Calculated properties

Q: What does r²SCAN give for BiMgO<sub>2</sub>Br (P2<sub>1</sub>/m, no. 11)?
A: The mass density is 5.82 g/cc, the energy relative to competing phases is 80 meV/atom and the cohesion energy is 4.06 eV/atom.

Task: estimate the r²SCAN result for PtBe<sub>3</sub> (I4/mmm, no. 139).
Answer: net magnetization 0.00 μB/atom